First-principles data

Task: estimate the PET-OMat-S (machine-learned potential) result for Pd3PtNi6 [Cm] (ordered Cm structure with 36% unlike-atom pairs).
Answer: energy relative to the Pm order with 54% unlike pairs -11.52 meV/atom

Q: What does optB86b-vdW give for Hf4Se5S3 [Pm] (ordered Pm structure with 33% unlike-atom pairs) (remark: doubtful: it includes the strain energy of another functional's geometry)?
A: The energy relative to the Pm order with 54% unlike pairs is -1.699 meV/atom.